| Crystal | Space group | Method | Volume [Å³/atom] |
|---|---|---|---|
| monoclinic VMn4Ga | C2/m | r²SCAN | 14.3 |
| orthorhombic Pd8Bi4S | Pmm2 | r²SCAN | 19.0 |
| orthorhombic TiCu2Zn2 | Immm | r²SCAN | 13.5 |
| La2Au4Sn3Ge | P-4m2 | r²SCAN | 23.7 |